First-principles data

| crystal | case | theory | remark | number of electrons transferred from the defect to the electrode (Bader) | length of the shortest bond formed by the La atom, with O [angstrom] | charge state of the La atom by Bader charge partitioning [e] |
|---|---|---|---|---|---|---|
| La_Hf in the TiN(001)–m-HfO2(010)–TiN(001) capacitor stack | 2.8 Å from the electrode surface plane at interface 1, coordinated by 7 O, 9.4×10¹³ cm⁻² | DFT (r2SCAN) | one site in one model | -0.40 | 2.18 | 2.14 |